{"formula": "S_Si at the coincidence-site-lattice interface between Si-terminated NiSi2(111) and O-terminated α-quartz SiO2(0001)", "case": "1 solute per 0.88 nm², 7:4 surface unit cell match, twist angle 19.1°, SiO2 strain 2.4% and 2.4%", "xc": "RPBE", "remark": "the same calculation in r2SCAN missed its lab check; an idealized interface, with no sites tried inside the SiO2; the partner has distorted; the conductor would break within itself first; the bare oxygen-rich face may have a lower form", "ΔW_sep per solute atom (Rice-Wang), solute on the NiSi2 fracture surface, negative for embrittlement [eV]": -1.22}
{"formula": "Ag at the Σ5 symmetric tilt grain boundary with [001] tilt axis and (310) GB plane in bcc W", "case": "0.79 nm² per solute atom", "xc": "RPBE", "remark": "only its sign in r2SCAN was checked against measurements", "Rice-Wang ΔW_sep per solute, most favorable free-surface site on either side of the fracture (< 0 embrittling) [eV]": -2.40}
{"formula": "Cr at the bcc Mo Σ11 (113)[1-10] symmetric tilt boundary", "case": "0.99 nm² per solute atom", "xc": "DFT-PBEsol", "remark": "only its sign in r2SCAN was checked against measurements", "Rice-Wang ΔW_sep per solute, most favorable free-surface site on either side of the fracture (< 0 embrittling) [eV]": 0.87}
{"formula": "interstitial nitrogen at the (221)[1-10] Σ9 symmetric tilt grain boundary of CsCl-type NiAl", "case": "0.74 nm² per solute atom", "xc": "RPBE", "remark": "not checked against measurements; on the faces it's nearly two separate defects; the cut leaves faces that lie above the crystal's plain ones", "Rice-Wang ΔW_sep per solute, most favorable free-surface site on either side of the fracture (< 0 embrittling) [eV]": -0.94}
{"formula": "interstitial boron at the coincidence boundary between IrAl(110) and the Ta-terminated (0001) surface of WC-type TaN", "case": "1 solute per 1.14 nm², 9:16 surface unit cell match, twist angle 5.9°, TaN strain -0.4% and -4.2%", "xc": "RPBE", "remark": "the same calculation in r2SCAN missed its lab check; an idealized interface, with no sites tried inside the TaN; the conductor would break within itself first", "ΔW_sep per solute atom (Rice-Wang), solute on the TaN fracture surface, negative for embrittlement [eV]": 0.21}
{"formula": "Hf at the Cu(111)/α-Al2O3(0001) coincidence interface with Al-terminated α-Al2O3", "case": "1 solute per 0.72 nm², 13:4 surface unit cell match, twist angle 13.9°, Al2O3 strain -4.2% and -4.2%", "xc": "DFT (r2SCAN)", "remark": "this method missed its lab check; an idealized interface, with no sites tried inside the Al2O3; the cell's two interfaces act on each other across the thin layer; the fracture surfaces are metastable", "Rice-Wang strengthening energy per solute atom (positive = strengthening, negative = embrittling), solute remaining on the Cu surface [eV]": 1.38, "change in work of separation per unit area (solute on the Cu fracture surface) [J m⁻²]": 0.31}
{"formula": "Ru substituting for Sc at the coincidence interface of Al3Sc(111) with O-terminated α-quartz SiO2(0001)", "case": "one solute atom per 0.87 nm², matched at 3:4 surface cells, rotated by 30°, SiO2 strained by 1.7% and 1.7%", "xc": "RPBE", "remark": "the same calculation in r2SCAN missed its lab check; an idealized interface, with no sites tried inside the SiO2; the partner has distorted; a lower structure may exist; the conductor would break within itself first; the fracture surfaces are metastable; the bare oxygen-rich face may have a lower form", "ΔW_sep per solute atom (Rice-Wang), solute on the Al3Sc fracture surface, negative for embrittlement [eV]": -0.55}
{"formula": "Ru_Co at the Si-terminated CoSi2(111)/Si-terminated 3C-SiC(111) coincidence interface", "case": "1 solute per 1.10 nm², 9:13 surface unit cell match, twist angle 13.9°, SiC strain 1.5% and 1.5%", "xc": "RPBE", "remark": "the same calculation in r2SCAN missed its lab check; an idealized interface, with no sites tried inside the SiC; includes a transfer of charge that parted faces wouldn't have", "ΔW_sep per solute atom (Rice-Wang), solute on the SiC fracture surface, negative for embrittlement [eV]": 1.49}
{"formula": "substitutional Mo on the Si site at the Si-terminated CoSi2(111)/Ru(0001) coincidence interface", "case": "solute coverage 1 atom per 0.86 nm², 7:13 coincidence cell, 5.2° rotation, Ru strained 2% and 2%", "xc": "RPBE", "remark": "the same calculation in r2SCAN missed its lab check; an idealized interface, with no sites tried inside the Ru; the conductor would break within itself first", "Rice-Wang strengthening energy per solute atom (positive = strengthening, negative = embrittling), solute remaining on the Ru surface [eV]": 2.10}
{"formula": "Co substituting for Ru at the coincidence interface of RuAl(110) with Si-terminated 3C-SiC(111)", "case": "one solute atom per 1.64 nm², matched at 13:20 surface cells, rotated by 16.1°, SiC strained by 0.8% and -1.3%", "xc": "DFT-PBEsol", "remark": "the same calculation in r2SCAN missed its lab check; an idealized interface, with no sites tried inside the SiC; includes a transfer of charge that parted faces wouldn't have", "ΔW_sep per solute atom (Rice-Wang), solute on the SiC fracture surface, negative for embrittlement [eV]": 0.83}
{"formula": "interstitial B at the coincidence interface of Si-terminated NiSi2(111) with N-terminated TiN(111)", "case": "one solute atom per 0.88 nm², matched at 7:12 surface cells, rotated by 10.9°, TiN strained by -2.8% and -2.8%", "xc": "DFT (r2SCAN)", "remark": "this method missed its lab check; an idealized interface, with no sites tried inside the TiN; the conductor would break within itself first; the fracture surfaces are metastable", "ΔW_sep per solute atom (Rice-Wang), solute on the NiSi2 fracture surface, negative for embrittlement [eV]": 0.59, "ΔW_sep/A, solute on the NiSi2 fracture surface [J m⁻²]": 0.11}
{"formula": "Ag at the coincidence boundary between Ru (0001) and trigonal α-quartz SiO2 (0001) terminated by O", "case": "1 solute per 0.82 nm², 13:4 surface unit cell match, twist angle 13.9°, SiO2 strain -0.9% and -0.9%", "xc": "DFT-PBEsol", "remark": "the same calculation in r2SCAN missed its lab check; an idealized interface, with no sites tried inside the SiO2; the fracture surfaces are metastable; the bare oxygen-rich face may have a lower form", "Rice-Wang strengthening energy per solute atom (positive = strengthening, negative = embrittling), solute remaining on the Ru surface [eV]": -0.25}